First-principles data

| Crystal | Space group | Method | Result |
|---|---|---|---|
| CuMgMn₃Ti₃O₁₂ | P1, No. 1 | r2SCAN | energy above competing phases 48 meV/atom |
| Li₄(HF₂)F₃ | P6̄m2, No. 187 | PBE | energy above competing phases 19 meV/atom |
| FeZn₃ | Pm3̄m, No. 221 | r2SCAN | energy above competing phases 2 meV/atom; states at Fermi level 0.35 per eV per atom |
| KMnFeO₄ | P1, No. 1 | r2SCAN+U | energy above competing phases -11 meV/atom |
| BaSrI₃ | Cmc2₁, No. 36 | r2SCAN+rVV10 | energy above competing phases 33 meV/atom |
| BaSr2Mn3O9 | P4/mmm | r2SCAN+U | energy above competing phases 78 meV/atom |
| Ba₃SiO₃ | Cmcm, No. 63 | r2SCAN | energy above competing phases 14 meV/atom |
| Cs₂LiYSb₂ | P4₂/nmc, No. 137 | r2SCAN | energy above competing phases -23 meV/atom |